Calculated properties

PBEsol on rescaled r²SCAN geometries (VASP) run on SiC (space group P63mc, #186), substitutional B on the C site at the (4,4) quadruple Shockley stacking fault on the (0001) plane, 4H polytype, Zhdanov numbers counted towards the Si face, charge -1 (remark: not checked against measurements; uncertain by about 0.01 eV from the potential step across the fault) finished: energy change on moving the guest from a bulk cubic site on its lower-energy side of the polar fault to the site nearest the fault plane (negative if bound) = 0.198 eV, energy change on moving the guest from a bulk cubic site on its lower-energy side of the polar fault to the lowest-energy site near the fault (negative if bound) = 0.134 eV
LAK on r²SCAN geometries run on amorphous InGaZnO4 of low density (5.53 g/cm³), Ga atom (bonded to 5 O; 2.94 Å from the defect) at interstitial H (charge +1; as a hydroxyl; nearest metals In at 2.5 Å, Zn at 2.6 Å, Zn at 2.8 Å, Ga at 2.9 Å and Zn at 3.2 Å) (remark: such values missed their lab check; a learned potential made the glass) finished: ⁷¹Ga quadrupolar coupling constant C_Q = -17.4 MHz
r²SCAN+rVV10 run on single Pt atom on Se-deficient freestanding monolayer 1T-HfSe2, with a closest pair of Se atoms removed from the top and bottom surfaces (remark: this method missed its lab check; may not be converged; the empty opening is metastable) finished: energy at the penetration transition state, referenced to the free atom = -6.83 eV, transition-state energy for passing through the sheet, relative to bulk Pt = -0.72 eV, energy change from an adatom on the pristine sheet to the transition state for crossing the sheet = -2.26 eV
ωB97M-V//ωB97X-D3(BJ) run on the gas-phase dissociation GeHFCl2 → GeHCl2 + F (remark: not checked against measurements) finished: BDE(0 K) = 5.25 eV
RPBE run on Ru (space group Fm-3m), in tension along [100], other stresses relaxed (remark: past the first instability in r2SCAN) finished: true tensile stress σ at ε = 7.5% = 22.0 GPa, true tensile stress σ at ε = 10% = 28.2 GPa, true tensile stress σ at ε = 12.5% = 33.7 GPa, true tensile stress σ at ε = 15% = 38.2 GPa, true tensile stress σ at ε = 17.5% = 41.4 GPa, true tensile stress σ at ε = 20% = 43.3 GPa
ωB97X-D3(BJ) run on gaseous LaH3, name: lanthanum trihydride finished: harmonic frequency 1 of 6 (lowest to highest) = 287 1/cm, harmonic frequency 2 of 6 (lowest to highest) = 518 1/cm, harmonic frequency 3 of 6 (lowest to highest) = 519 1/cm, harmonic frequency 4 of 6 (lowest to highest) = 1367 1/cm, harmonic frequency 5 of 6 (lowest to highest) = 1368 1/cm, harmonic frequency 6 of 6 (lowest to highest) = 1438 1/cm
r2SCAN meta-GGA run on the Σ77 (645)[11-2] symmetric tilt grain boundary in diamond-cubic Si (remark: from thin grains and few k-points, so it can be tenths of an eV off; may depend on the cell's size) finished: EHO − E_VBM(bulk) = 0.00 eV, lowest unoccupied state relative to the bulk CB minimum = 0.02 eV
rev-vdW-DF2 run on SiF2N(CH3)2(a) → SiFN(CH3)2(a) + F(a) on the (110) face of CsCl-prototype RuSi terminated by both Ru and Si (remark: this method missed its lab check) finished: forward barrier Ea,fwd, referenced to the adsorbed reactant = 1.00 eV
rev-vdW-DF2//r²SCAN+rVV10 run on Hf(NMe2)4 adsorbed on Ge(100)-(2×1), with one Cl on each dimer atom, coverage 0.78 per nm², intact (remark: not checked against measurements; the gap nearly closes, so it's sensitive to the cell and method; at best metastable, as a reacted form is lower in r2SCAN+rVV10) finished: binding energy to the surface (negative if bound) = -0.62 eV
r²SCAN with HSE06 band edges run on α-Ga2O3, point defect C(O), in the growth that favours it most, with chemical potentials relative to the elements of 0 eV for C and -3.34 eV for O (remark: not checked against measurements) finished: defect formation energy at the valence band maximum (q = +3) = -3.21 eV, defect formation energy at the valence band maximum (q = +2) = -0.76 eV, defect formation energy at the valence band maximum (q = +1) = 2.05 eV, defect formation energy at the valence band maximum (q = 0) = 4.72 eV, defect formation energy at the valence band maximum (q = -1) = 7.54 eV, defect formation energy at the valence band maximum (q = -2) = 11.53 eV
HSE06 ΔSCF on r²SCAN+rVV10 geometries run on amorphous HfO2 with 6.7 OH per nm², C atom (bonded to 3 H and In; one of 3 alike) of intact adsorbed InMe3, coverage 0.84 per nm² (remark: its lab check passed, but had no case like this; one small patch, and a learned potential made the glass) finished: C 1s BE (vs. E_vac of the adsorbate-free surface, one-point calibration to experiment) = 287.31 eV
r2SCAN meta-GGA run on NiSi2 (space group Fm-3m, #225), point defect P(Ni) (remark: not checked against measurements; the real crystal may never be dilute in its defects) finished: E_f − E_f,min for P sites, Ni-rich limit bounded by zero native defect formation energy = 2.20 eV, E_f − E_f,min for P sites, Si-rich limit bounded by zero native defect formation energy = 0.00 eV, formation energy relative to the most stable P site, at the midpoint of the chemical potential range = 1.08 eV